First-principles data

gas-phase oxidative addition Rh(MeCp) + HBr → RhH(MeCp)Br by collision theory for hard spheres 5 Å across (remark: not checked against measurements; no saddle was found, and the real rate may be far lower; needs a change of spin, so may be far slower; may be far slower at low pressure) -> log10 of an upper bound on the rate constant in cm³ molecule⁻¹ s⁻¹ (100 °C, singlet path, high-pressure limit) -9.5, log10 of an upper bound on the rate constant in cm³ molecule⁻¹ s⁻¹ (200 °C, singlet path, high-pressure limit) -9.5, log10 of an upper bound on the rate constant in cm³ molecule⁻¹ s⁻¹ (300 °C, singlet path, high-pressure limit) -9.4, log10 of an upper bound on the rate constant in cm³ molecule⁻¹ s⁻¹ (400 °C, singlet path, high-pressure limit) -9.4
MoP(PF₃)₄* → MoP(PF₃)₃* + PF₃* on the Mo/N-terminated β-Mo₂N(001) surface by harmonic transition-state theory on rev-vdW-DF2 (remark: this method missed its lab check on barriers; a pose with a barely broken bond is lower; the barrier may be too low, as DFT didn't follow the whole path; an earlier saddle may be higher) -> log10 of the forward rate constant in s⁻¹ (200 °C) 11.8, log10 of the forward rate constant in s⁻¹ (300 °C) 12.0, log10 of the forward rate constant in s⁻¹ (400 °C) 12.2